HSE06-D3(BJ)//r2SCAN+rVV10 with a ωB97M-V cluster correction run on α-cristobalite SiO2(101) with 4.9 single silanols per nm², etch step (*O)TiF3 + HF(g) + H2O(g) → *OH + H2O(g) + TiF4(g) (HF breaking the last Ti-O back bond, with H2O as the proton's relay; once the site has reacted with 2 HF; Ti in place of the reacting Si atom; the site also has a dative bond to *OH), 1.63 nm² cell (remark: r2SCAN+rVV10 missed its lab check on barriers; a higher saddle may lie on the way; the saddle covers only a later part of the step; the saddle covers only part of the step) finished: activation energy of the reverse reaction starting from the adsorbed products = 0.71 eV
hybrid DFT (HSE06) run on normal O site near the interface of an amorphous Al₂O₃ film on amorphous InGaZnO₄, 6.6 Å into the amorphous InGaZnO4 from interface 2, total charge +1, reaction: O-H → H on another O, sought towards the channel's middle (remark: one path at one site in one model; may include a change elsewhere in the stack; the products have a lower arrangement; not checked against measurements) finished: backward barrier = 0.70 eV, energy of the final state relative to the initial state = 0.67 eV
HISS run on O vacancy in the vicinity of the a-InGa₃Zn₂O₈/a-Al₂O₃ interface, 6.7 Å into the amorphous InGa3Zn2O8 from interface 2, total charge +2, reaction: H in the O vacancy + H on a nearby anion → the vacancy + H2 (remark: one path at one site in one model; not checked against measurements) finished: backward barrier = 0.29 eV
RPBE run on Si dangling bond (backed by three Si) near the interface of HfO2/SiO2 on Si(001) (model 2), 0.6 Å into the Si from interface 1, the upper (001) face of Si against SiO2, total charge 0, reaction: Si• + H2 → Si-H + H (remark: one path at one site in one model; the end is hardly a minimum; the products have a lower arrangement; the same calculation in HSE06 missed its lab check) finished: backward barrier = 0.02 eV, energy of the final state relative to the initial state = 1.25 eV
r2SCAN+rVV10 run on unsaturated As bond with As, Ga and In back-bonds, one each, near the interface of Al₂O₃ on As-terminated In₀.₅Ga₀.₅As(001), 1.4 Å into the In0.5Ga0.5As from interface 2, the lower As-terminated (001) face of In0.5Ga0.5As against Al2O3, total charge 0, reaction: As• + NH3 → As-NH2 + H (remark: one path at one site in one model; the bonds that change differ from those named; the released atom ends up bonded, not free; the products have a lower arrangement; not checked against measurements) finished: backward barrier = 0.49 eV, energy of the final state relative to the initial state = 0.44 eV
r2SCAN+rVV10 run on an N dangling bond (backed by three Ga) near the interface of SiO2 on the polar faces of GaN, 1.0 Å into the GaN from interface 2, the N face, (000-1), of GaN against SiO2, total charge 0, reaction: N• + H2 → N-H + H (remark: one path at one site in one model; the products have a lower arrangement; not checked against measurements) finished: backward barrier = 0.92 eV
HSE06-D3(BJ)//r2SCAN+rVV10 run on H-terminated GaN(0001̄) apart from the reaction site, reaction CH3* + H* → CH4(g) (recombinative desorption) at two neighbouring top atoms (N-CH3 and N-H), H coverage of 3/4 monolayer, surface supercell of 1.05 nm² (remark: r2SCAN+rVV10 missed its lab check on barriers; a higher saddle may lie on the way; a spin crossing wasn't calculated; its electronic state is in doubt; the saddle covers only part of the step) finished: reverse reaction barrier relative to the adsorbed product state = 0.41 eV
rev-vdW-DF2//r2SCAN+rVV10 run on hydrogen-terminated silicon (111) with one Si-H bond per top-layer atom, etch step (*Si)3SiH + I(g) → (*Si)3Si• + HI(g) (I• taking H), cell area 1.15 nm² (remark: r2SCAN+rVV10 missed its lab check on barriers; semilocal DFT tends to lower or remove radicals' barriers; the product is barely a minimum; the saddle may be that of another motion) finished: activation energy of the reverse reaction starting from the adsorbed products = 0.03 eV
hybrid DFT (HSE06) run on an O vacancy near the interface of SiO2 on Si(001), 0.0 Å into the Si from interface 1, total charge 0, reaction: Si-Si + H2 → Si-H + H-Si (remark: one path at one site in one model; the products have a lower arrangement; not checked against measurements) finished: backward barrier = 1.64 eV
RPBE//r2SCAN+rVV10 run on (111) surface of silver carrying 3.5 Cl per nm² on the terrace, etch step *AgCl + *Cl → AgCl2(g) (the Ag is an adatom, and takes Cl from the terrace), 1.15 nm² supercell (remark: not checked against measurements; the product is barely a minimum) finished: activation energy of the reverse reaction, measured from the adsorbed products = 0.01 eV
HSE06-D3(BJ)//r2SCAN+rVV10 run on Si₀.₅Ge₀.₅(100)-(2×1) with one H per dimer atom, etch step (*Ge)2SiF2 + HF(g) + H2O(g) → (*Ge)SiF3 + *GeH + H2O(g) (HF breaking the Si-Ge back bond, with H2O as the proton's relay; once the site has reacted with 1 HF), initial bond lengths at one Si site: Si–F 1.60 and 1.60 Å, Si–Ge 2.37 and 2.37 Å, cell area 1.22 nm² (remark: r2SCAN+rVV10 missed its lab check on barriers; a higher saddle may lie on the way; one random arrangement of the alloy; the saddle covers only a later part of the step; the saddle covers only part of the step) finished: activation energy of the reverse reaction, measured from the adsorbed products = 1.48 eV
DFT (r2SCAN) run on N-vacancy defect near the interface between Si₂N₂O and Si(001), 0.4 Å into the amorphous Si2N2O from interface 1, total charge +1, reaction: among the atoms of the N vacancy + H2, a step that breaks Si-Si and H-H and forms Si-H, Si-H and Si-H (remark: one path at one site in one model; a more direct path may be much lower; the H2 is bound to the site; not checked against measurements) finished: backward barrier = 1.89 eV
RPBE//r2SCAN+rVV10 run on pristine monoclinic ZrO₂(1̄11), etch step *ZrF + HF(g) → *ZrF-F + H (on 1 O) (HF splitting its H-F bond; once the site has reacted with 1 HF), 1.33 nm² supercell (remark: not checked against measurements; a higher saddle may lie on the way; the saddle covers only a later part of the step; the saddle covers only part of the step) finished: barrier height for the reverse reaction = -0.04 eV
RPBE run on As dangling bond (backed by three Ga) near the interface of HfO₂ on GaAs(110), 1.3 Å into the GaAs from interface 1, the upper (110) face of GaAs against HfO2, total charge 0, reaction: As• + H2 → As-H + H (remark: one path at one site in one model; the released atom ends up bonded, not free; an end point may not be fully relaxed; no saddle lies above both ends; not checked against measurements) finished: backward barrier = 0.00 eV
HISS run on near-interfacial In DB backed by one O and two P in the Al₂O₃/InP(001) heterostructure (In-terminated substrate), 0.4 Å into the InP from interface 2, the lower cation-terminated (001) face of InP against Al2O3, total charge 0, reaction: In• + H2O → In-OH + H (remark: one path at one site in one model; the released atom ends up bonded, not free; the products have a lower arrangement; not checked against measurements) finished: backward barrier = 0.50 eV
hybrid DFT (HSE06) run on a Ge dangling bond (backed by three Si) near the interface of SiO2 on relaxed Si0.75Ge0.25(001), 0.5 Å into the Si0.75Ge0.25 from interface 2, total charge +1, reaction: Ge-H + H in a bond of the channel → bare Ge + H2 (remark: one path at one site in one model; this method missed its lab check) finished: backward barrier = 0.78 eV
r2SCAN+rVV10 run on (110) surface of molybdenum carrying 8.0 F per nm² on the terrace, etch step *MoF4 + *F → MoF5(g) (the Mo is an adatom, and takes F from the terrace), 1.12 nm² supercell (remark: not checked against measurements; a higher saddle may lie on the way; the product is barely a minimum) finished: activation energy of the reverse reaction, measured from the adsorbed products = 0.01 eV
r2SCAN+rVV10 run on fluorinated α-Al2O3(1-102), with 8.2 terminal F and 8.2 bridging F per nm², etch step *AlF3 + HCl(g) → *AlF3-Cl + H (on 1 O) (HCl splitting its H-Cl bond), 1.22 nm² cell (remark: not checked against measurements; a higher saddle may lie on the way; a lower path may exist; a surface atom is also pulled from its site; other bonds change too; the product isn't quite the equation's; the saddle covers only a later part of the step; the saddle covers only part of the step; the surface is metastable, as it has a lower form) finished: backward barrier = 3.13 eV
rev-vdW-DF2//r2SCAN+rVV10 run on 4H-SiC(0001) with bilayer-height steps and H termination away from the reaction site, reaction CH3* + H* → CH4(g) (recombinative desorption) at two neighbouring atoms of a step's edge (C-CH3 and C-H), 2.62 nm² supercell (remark: r2SCAN+rVV10 missed its lab check on barriers; a higher saddle may lie on the way; a spin crossing wasn't calculated; its electronic state is in doubt; the saddle covers only part of the step) finished: reverse reaction barrier relative to the adsorbed product state = 0.64 eV
HISS run on Ge2O≡Si• center near the interface of HfO₂/SiO₂ with Si₀.₇₅Ge₀.₂₅(001) coherently strained to Si, 0.4 Å into the Si0.75Ge0.25 from interface 4, the lower (001) face of Si0.75Ge0.25 against SiO2, total charge 0, reaction: Si• + NH3 → Si-NH2 + H (remark: one path at one site in one model; the bonds that change differ from those named; the end was held apart, and is no minimum; the released atom ends up bonded, not free; a doubtful saddle; no saddle lies above both ends; not checked against measurements) finished: backward barrier = 0.00 eV
DFT (r2SCAN) run on regular C-C bond near the SiO₂/4H-SiC interface (polar faces, model 4), 1.1 Å into the 4H-SiC from interface 1, the Si face, (0001), of 4H-SiC against SiO2, total charge +1, reaction: among the atoms of C-H-C, a step that breaks C-H and forms C-C and O-H (remark: one path at one site in one model; a more direct path may be much lower; the products have a lower arrangement; not checked against measurements) finished: backward barrier = 1.32 eV
rev-vdW-DF2//r2SCAN+rVV10 run on bare AlN(101̄0) slab, etch step *AlBr + HBr(g) → *AlBr-Br + H (on 1 N) (HBr splitting its H-Br bond; once the site has reacted with 1 HBr), cell area 0.93 nm² (remark: not checked against measurements; a barrierless path may exist; the product isn't quite the equation's) finished: reverse barrier from an intermediate = 2.40 eV
r2SCAN+rVV10 run on Ge(001)-(2×1):H surface, apart from the reacting sites, reaction Ge2H6(g) → GeH3* + GeH3* (dissociative adsorption) at the two atoms of one dimer (bare Ge and bare Ge), 2.56 nm² supercell (remark: this method missed its lab check on barriers; other bonds change too; the product isn't quite the equation's) finished: reverse activation barrier E_a(rev) = 0.99 eV
HSE06-D3(BJ)//r2SCAN+rVV10 run on bare wurtzite ZnO(10-10), etch step COF2(g) → COF (on 1 O and 1 Zn) + F (on 2 Zn) (COF2 breaking its C-F bond), 1.34 nm² cell (remark: not checked against measurements; the path starts from an adduct; the saddle covers only a later part of the step; the saddle covers only part of the step) finished: backward barrier = 1.10 eV
HSE06-D3(BJ)//r2SCAN+rVV10 run on hydroxylated anatase TiO₂(001), with 4.7 terminal OH per nm², etch step *Ti + *OH + HCl(g) + H2O(g) → *Ti-Cl + H2O(g) + H2O(g) (HCl turning OH into H2O, with H2O as the proton's relay), 1.28 nm² supercell (remark: not checked against measurements; a barrierless path may exist; a higher saddle may lie on the way; the saddle covers only a later part of the step; the saddle covers only part of the step) finished: activation energy of the reverse reaction, measured from the adsorbed products = 0.41 eV
rev-vdW-DF2//r2SCAN+rVV10 run on α-AlF3(01-12) with one added AlF3 unit, ligand transfer F* + BCl3 → Cl* + BFCl2, which hands Cl to the added Al atom (originally bonded to 5 F; already with 2 Cl in place of as many F), 1.92 nm² cell (remark: r2SCAN+rVV10 missed its lab check on barriers; a higher saddle may lie on the way; other bonds change too; the barrier may be largely the molecule's release from another site) finished: activation energy of the reverse reaction, measured from the adsorbed products = 0.40 eV
rev-vdW-DF2//r2SCAN+rVV10 run on clean Si₀.₇₅Ge₀.₂₅(001)-(2×1) strained to Si (−1.0%), reaction GeH4(g) → GeH3* + H* (dissociative adsorption; GeH3 goes to the Ge atom and H to the Si atom) at the two atoms of one dimer (bare Si and bare Ge), 2.36 nm² supercell (remark: r2SCAN+rVV10 missed its lab check on barriers; one random arrangement of the alloy; other bonds change too; the product isn't quite the equation's) finished: reverse activation barrier E_a(rev) = 1.77 eV
hybrid DFT (HSE06) run on an O vacancy near the interface of GeO2 on Ge(001), 0.6 Å into the amorphous GeO2 from interface 1, total charge 0, reaction: Ge-Ge + HF → Ge-F + H-Ge (remark: one path at one site in one model; the bonds that change differ from those named; may include a change elsewhere in the stack; the products have a lower arrangement; not checked against measurements) finished: backward barrier = 1.72 eV, energy of the final state relative to the initial state = -0.72 eV
DFT (r2SCAN) run on oxygen vacancy (V_O) close to the interface of ZnO(112̄0) with amorphous Al₂O₃, 5.5 Å into the ZnO from interface 1, total charge +1, reaction: H in the O vacancy → the vacancy + H on a nearby anion (remark: one path at one site in one model; the products have a lower arrangement; not checked against measurements) finished: backward barrier = 1.00 eV, energy of the final state relative to the initial state = 0.89 eV
ωB97M-V//r2SCAN+rVV10 run on pristine monoclinic WO₃(001), ligand transfer O* + SOCl2 → O-SOCl* + Cl*, which hands Cl to a top W atom (originally bonded to 5 O), 1.08 nm² supercell (remark: not checked against measurements; other bonds change too) finished: barrier height for the reverse reaction = 0.54 eV
rev-vdW-DF2//r2SCAN+rVV10 run on (110) surface of niobium carrying 3.3 F per nm² on the terrace, etch step *NbOF + *F → NbOF2(g) (the Nb is an adatom, and takes F from the terrace), 1.23 nm² supercell (remark: not checked against measurements; a higher saddle may lie on the way; its electronic state is in doubt; the product is barely a minimum) finished: activation energy of the reverse reaction, measured from the adsorbed products = 0.03 eV
r2SCAN+rVV10 run on adsorbate-free TiN(100), reaction HfCl3* → HfCl2* + Cl* (further dissociation; following HfCl4 → HfCl3* + Cl*; the grafted Hf is bonded to one N of the surface), 1.16 nm² supercell (remark: not checked against measurements; a lower path may exist) finished: reverse activation barrier E_a(rev) = 0.17 eV